Computed values

Task: estimate the DFT-HSE06 result for the (110) face of Rb<sub>2</sub>PdF<sub>3</sub>Cl (Amm2) (5.3 Å slab).
Answer: calculated energy gap 3.6 eV

Task: estimate the DFT-PBEsol result for the (010) surface of Ta5Pd (Cmmm) (20.2 Å film).
Answer: calculated energy gap 0.0 eV

Q: What does DFT (LDA) give for the (100) surface of AgCu6 (Immm) (6.6 Å film)?
A: The calculated energy gap is 0.0 eV.

Q: What does HSE12s give for the (100) face of YIr<sub>2</sub>GaSi (P4/nmm) (8.1 Å slab)?
A: The calculated energy gap is 0.0 eV.

Q: What does DFT-HSE06 give for the (100) surface of RuCu5 (C2/m) (11.5 Å film)?
A: The calculated energy gap is 0.0 eV.

Task: estimate the DFT-PBEsol result for a (100) film of TaGa2Al (about 11 Å thick ({110} on the underlying tetragonal axes), with Sn for the outermost Al).
Answer: calculated energy gap 0.0 eV

Q: What does DFT-PBEsol give for Y<sub>3</sub>FeAg (P2<sub>1</sub>/m)?
A: The calculated energy gap is 0.0 eV.

Task: estimate the PBEsol+DMFT result for Ti2TaNi (P4/mmm).
Answer: calculated energy gap 0.0 eV

Q: What does DFT (LDA) give for the (100) face of ordered Ga<sub>0.4</sub>Al<sub>0.6</sub>As<sub>0.6</sub>Sb<sub>0.4</sub> (Imm2) (6.2 Å slab)?
A: The calculated energy gap is 0.0 eV.

Q: What does DFT-HSE06 give for the (010) surface of LiMnF4 (P21/c) (4.6 Å film)?
A: The calculated energy gap is 5.0 eV.

Q: What does DFT-PBEsol give for Rb<sub>2</sub>FeH<sub>4</sub> (I4/mmm)?
A: The calculated energy gap is 0.0 eV.

Q: What does DFT (LDA) give for the (110) face of Na<sub>2</sub>LiRhH<sub>6</sub> (Fm-3m) (7.6 Å slab)?
A: The calculated energy gap is 2.6 eV.

Task: estimate the optPBE-vdW result for the (101) surface of Sr5AgZn4 (P4/mmm) (3.7 Å film).
Answer: calculated energy gap 0.0 eV

Q: What does HISS give for a (110) film of Cu<sub>8</sub>Sb (approx. thickness 11 Å, Ag instead of the outermost Cu)?
A: The calculated energy gap is 0.0 eV.

Task: estimate the DFT-PBEsol result for the (100) face of β-lanthanum disulfide (8.0 Å slab) (remark: doubtful: the cells may differ in a second way, such as a distortion that only some of them made, so their differences needn't come from the stated change).
Answer: calculated energy gap 1.5 eV

Q: What does WC give for the (100) face of NaMg<sub>2</sub>AlS<sub>4</sub> (I-42m) (9.0 Å slab)?
A: The calculated energy gap is 2.1 eV.

Q: What does HISS give for the (100) surface of MgZrN2 (Pnma) (9.6 Å film)?
A: The calculated energy gap is 3.3 eV.

Q: What does r2SCAN+SOC give for the (010) face of TaWMo<sub>2</sub> (Immm) (11.2 Å slab)?
A: The calculated energy gap is 0.0 eV.

Task: estimate the r2SCAN+rVV10 result for MnAu<sub>6</sub>Ag<sub>2</sub> (C2/m).
Answer: calculated energy gap 0.0 eV

Task: estimate the DFT-HSE06 result for a (001) film of germania (approx. thickness 10 Å, Te instead of the outermost O).
Answer: calculated energy gap 0.0 eV

Q: What does HSEsol give for the (010) face of Ti<sub>3</sub>Ru (Immm) (4.4 Å slab)?
A: The calculated energy gap is 0.0 eV.

Task: estimate the DFT-r2SCAN result for the (100) face of Fe<sub>3</sub>Al<sub>2</sub>B<sub>2</sub> (Cmmm) (5.8 Å slab).
Answer: calculated energy gap 0.0 eV

Q: What does PBEsol+DMFT give for Ti<sub>2</sub>VIr (Fm-3m)?
A: The calculated energy gap is 0.0 eV.

Task: estimate the rMS-RPBEl result for Sc<sub>2</sub>HfTiIr<sub>3</sub> (Cm).
Answer: calculated energy gap 0.0 eV

Q: What does HSE06+D3 give for a sheet of InSb5Te9 (Cm) (2 layers)?
A: The calculated energy gap is 0.6 eV.

Q: What does r2SCAN+SOC give for the (11-20) face of SrLaCu<sub>2</sub>Sb<sub>2</sub> (P-3m1) (4.4 Å slab)?
A: The calculated energy gap is 0.0 eV.

Q: What does DFT-HSE06 give for the (110) face of RbAuC<sub>2</sub> (P4/mmm) (15.8 Å slab)?
A: The calculated energy gap is 3.0 eV.

Task: estimate the DFT-HSE06 result for the (11-20) face of ordered Mg<sub>0.5</sub>Hg<sub>0.25</sub>Zn<sub>0.25</sub>Te (P3m1) (6.7 Å slab).
Answer: calculated energy gap 2.6 eV

Q: What does DFT-HSE06 give for BaPdInSn<sub>2</sub> (I4mm)?
A: The calculated energy gap is 0.0 eV.

Task: estimate the r2SCAN+SOC result for the (001) face of NaCl-type indium monoselenide (11.6 Å slab).
Answer: calculated energy gap 0.0 eV
Experimentally, bulk InSe (ε and β) has a band gap of 1.25 eV (298 K, direct, approximate).

Q: What does DFT-HSE06 give for rock-salt ThC (Fm-3m)?
A: The calculated energy gap is 0.0 eV.
As measured, it has a band gap of 0 eV (a metal, no gap).

Q: What does v2-sregTM give for Co3Ga4 (R-3m)?
A: The calculated energy gap is 0.0 eV.